[PBEsol] Zr₂TiNi (space group P4/mmm, no. 123): bulk modulus K = 125 GPa
[SOGGA] RaBaSe2 (space group R-3m): bulk modulus K = 39 GPa
[PBEsol] Pt6InGe (space group P4/mmm): bulk modulus K = 236 GPa
[EAM (force field)] Co₃Ag₂Al (space group C2/m, no. 12): bulk modulus K = 141 GPa
[HISS] MgNi₂Al (space group P4/mmm, no. 123): bulk modulus K = 124 GPa
[PBEsol] Hf₂CrIn (space group P4/mmm, no. 123): bulk modulus K = 129 GPa
[rVV10] Zr₄TeSe₇ (space group P3m1, no. 156): bulk modulus K = 33 GPa
[PBEsol] CsRbLiAlH₆ (space group P3m1, no. 156): bulk modulus K = 20 GPa
[PET-OMAD-S (machine-learned potential)] HfTi₄NbN₆ (space group P4/mmm, no. 123): bulk modulus K = 255 GPa
[HSE06] ZrPtRuZn (space group F-43m): bulk modulus K = 198 GPa
[GAM] Pd₂AgAs (space group Fm3̄m, no. 225): bulk modulus K = 102 GPa
[HISS] Zn₄TaNbN₆ (space group C2, no. 5): bulk modulus K = 178 GPa
[PBEsol] WGaS₄ (space group C2/m, no. 12): bulk modulus K = 64 GPa
[PBEsol] TaW3N4 (space group Cmm2): bulk modulus K = 394 GPa
[PBEsol] Lu₂YAlO₆ (space group R3̄, no. 148): bulk modulus K = 144 GPa
[MACE-MPA-0 (machine-learned potential)] CaRhCoP2 (space group I-4m2): bulk modulus K = 107 GPa
[PBEsol] NiAu₂Cu (space group Pmmm, no. 47) (remark: doubtful: it relaxed to a cell whose proportions differ from the given one's by over 8%): bulk modulus K = 184 GPa
[PBEsol] FeSeS (space group Pmn2₁, no. 31): bulk modulus K = 154 GPa
[SevenNet-0 (machine-learned potential)] MgHgZn2TeSe3 (space group Cm): bulk modulus K = 46 GPa
[PBEsol] Mg3ZnSe4 (space group P4/mmm): bulk modulus K = 69 GPa
[PET-OMat-S (machine-learned potential)] HgAl4Sb4S (space group R3m): bulk modulus K = 47 GPa
[PBEsol] CuSbTe (space group C2/c): bulk modulus K = 42 GPa
[LDA] Cs₃KH₄ (space group Cmmm, no. 65): bulk modulus K = 15 GPa
[SevenNet-0+D3(BJ) (machine-learned potential)] Al₄GeSnO₁₀ (space group Amm2, no. 38): bulk modulus K = 181 GPa